First-principles data

Task: estimate the r2SCAN+rVV10 result for hexagonal Cd(10-10) on top of monoclinic SrGa4O7(100) (remark: this method failed a lab check: work of separation).
Answer: work of separation W_sep 1.51 J m⁻²

Task: estimate the r2SCAN+rVV10 result for cubic LuMg(100) on top of fcc Cu(100), coincidence cell 3.
Answer: work of separation W_sep 3.21 J m⁻², shortest nearest-neighbor distance across the interface 2.81 Å and contact potential difference (CPD) -1.42 eV

Q: What does r2SCAN+rVV10 with HSE06 band edges give for MoSi2-type TaNi2(110) on a hexagonal ZnS(0001)A [4H polytype] substrate (remark: this method failed a lab check: a barrier's change between two metals on one substrate)?
A: The Schottky barrier Φ_n is 1.88 eV and the Schottky barrier Φ_p is 1.56 eV.

Q: What does r2SCAN+rVV10 give for columbite MgNb2O6(100) on top of γ-Bi2MoO6(120)?
A: The work of separation W_sep is 1.52 J m⁻², the shortest nearest-neighbor distance across the interface is 1.90 Å and the interface dipole potential step ΔV is -1.94 eV.

Task: estimate the r2SCAN+rVV10 result for fcc Rh(111) on top of cubic TiW(111) [bcc (111)].
Answer: work of separation W_sep 5.87 J m⁻², shortest nearest-neighbor distance across the interface 2.25 Å and contact potential difference (CPD) 1.96 eV

Q: What does r2SCAN+rVV10 give for bcc Cr(110) on top of spinel MgSc2S4(110) (remark: this method failed a lab check: work of separation)?
A: The work of separation W_sep is 1.53 J m⁻².

Q: What does r2SCAN+rVV10 with HSE06 band edges give for Fm-3m CsF(110) on I-42d CuInSe2(110)?
A: The VBO (CsF relative to CuInSe2) is -3.40 eV and the CBO (CsF relative to CuInSe2) is 3.20 eV.

Q: What does r2SCAN+rVV10 give for Pbcm TlF(001) on P63/mmc MgMoN2(10-10)?
A: The work of separation W_sep is 1.02 J m⁻², the shortest nearest-neighbor distance across the interface is 1.97 Å and the interface dipole potential step ΔV is -0.457 eV.